Calculated properties

We ran LAK on r²SCAN geometries on an H that isn't a hydroxyl's at interstitial H (charge 0; with a neutral H atom or a hole on O) in a-InGaZnO$_4$ model prepared by cooling at 3 K/ps (remark: a learned potential made the glass; such forms are almost never the stable ones; most sites ionize in HSE06) and found that its site-averaged isotropic hyperfine constant of ¹H (13 sites) is 891 MHz, its lowest of 13 site values of the isotropic ¹H hyperfine parameter is 659 MHz, its ¹H Fermi contact hyperfine coupling (highest of 13 sites) is 1157 MHz, its site-to-site variation in the isotropic ¹H hyperfine coupling (1σ, 13 sites) is 157 MHz, its isotropic ¹H hyperfine coupling (mean over the 3 sites where it's bonded to 1 Ga and 1 Zn) is 876 MHz and its isotropic ¹H hyperfine coupling (mean over the 3 sites where it's bonded to 1 Zn) is 983 MHz.